Calculated properties

r2SCAN meta-GGA predicts that F on the O site (F(O)) (site 2 of 3) in CsO8P2Ta [C2/m] (1 in 24) has a lattice parameter a of 8.817 Å, a lattice constant b of 5.307 Å, a c-axis lattice parameter of 8.738 Å, an average nearest-neighbor distance at the doped site of 1.566 Å and a lattice volume change on a per-atom basis of 0.456 %.
r2SCAN+D3(BJ) gives ordered Hf0.5Ti0.5Te0.75S0.75Se0.5 [P1] a volume per atom of 25 Å³ per atom.
r2SCAN meta-GGA predicts that Zn substituting for Co in Mg2FeCo3 [R-3m] (1 in 12) (remark: doubtful: it includes the strain energy of another functional's geometry) has an energy of substitution of -0.1 eV.
WC gives Al on the Ge site (Al(Ge)) in Cl4Cs2F2Ge [I4/mmm] (1 in 4) (remark: doubtful: it includes the strain energy of another functional's geometry) an energy of substitution of -1.5 eV.
DFT (PBEsol) predicts that the Bi3Se2TeY6(010) surface [C2/m] (19.2 Å film) has a density of states N(E) averaged over approximately EF ± 0.2 eV of 0.501 states/eV per atom.
DFT-LDA gives the N3ScY2(11-20) surface [P-3m1] (8.4 Å film) a valence band maximum below the vacuum level of 3.1 eV.
r2SCAN meta-GGA predicts that a neutral Mo vacancy in V2MoSi [Ama2] (32-atom cell) has an average outward relaxation of the first-neighbor shell around the defect of -0.001 Å and a displacement d_max of the most displaced host atom of 0.113 Å.
HSE03 gives the Fe4Ge2Yb(100) surface [P4_2/mnm] (3.5 Å film) (remark: doubtful) a work function of 4.4 eV.
HSE06 hybrid DFT gives the ordered Ga0.8Al0.2As0.2Sb0.8(010) surface [Cm] (4.3 Å film) a conduction band minimum below the vacuum level of 3.6 eV.
AM05 gives As2In6NP2Sb [Cm] (remark: doubtful: it includes the strain energy of another functional's geometry) a mixing enthalpy with respect to Cm In6NP3As2 and Cm In6NSb3As2 of 15.96 meV per atom.
TPSS predicts that Ta4ReWMn2 [Pmm2] (remark: doubtful: it includes the strain energy of another functional's geometry) has an E_f of -0.2 eV atom⁻¹.
r2SCAN meta-GGA gives GaMgNi [P-62m] an E_f of -0.3 eV atom⁻¹.